First-principles data

compound; case; method; remark; result
isolated system of one neutral cobalt atom and one neutral bromine atom; most stable electronic state found within the spin-unrestricted approach; scalar-relativistic ωB97M-V; unlike r2SCAN's; net number of unpaired electrons at 1 Å 0.00
amorphous HfO2 with 6.7 OH per 100 Å² of surface; "reaction O-H* + Hf(NEtMe)4 → O-Hf(NEtMe)3* + HNEtMe (Hf(NEtMe)4 = tetrakis(ethylmethylamido)hafnium) at a full inhibitor layer of butylphosphonic acid (bound by BuPO3H2 + OH* → PC4H10O3* + H2O; 3.3 per nm²), supercell area 1.19 nm², p_gas = 10 Pa"; transition-state theory on r2SCAN+rVV10; "not checked against measurements; a structure isn't fully relaxed; from a constrained structure, not a true saddle; one patch of a glass that a learned potential made; other bonds change too; with estimated vibrations"; "log10 of the attempt frequency for reaction from the adsorbed state in s⁻¹ at 250 °C 9.4; log10 of the surface reaction rate constant relative to the adsorbed state, k in s⁻¹, T = 250 °C -31.5"
reaction Mo(PhEt)2(g) + 22 CH3CH2OH(g) → Mo(s) + 22 CH3CHO(g) + 16 CH4(g); PhEt: ethylbenzene; ωB97M-V with measured sublimation enthalpies; this method missed its lab check; ΔHr at 298 K 0.96 eV
dimerized Si(100)-(2×1) surface saturated with one H atom per dimer atom; reaction Si-H* + SiH2I2 → Si-SiH2I* + HI, supercell area 1.18 nm², p_gas = 10 Pa; transition-state theory on r2SCAN+rVV10; "this method missed its lab check on sticking probabilities; an upper limit; other bonds change too; the saddle may be that of another motion; with estimated vibrations"; "log10 of the site-normalised net rate (s⁻¹) at 150 °C, parallel reactions not considered -15.4; log10 of the site-normalised net rate (s⁻¹) at 250 °C, parallel reactions not considered -12.5; log10 of the site-normalised net rate (s⁻¹) at 350 °C, parallel reactions not considered -10.5; log10 of the site-normalised net rate (s⁻¹) at 450 °C, parallel reactions not considered -9.0"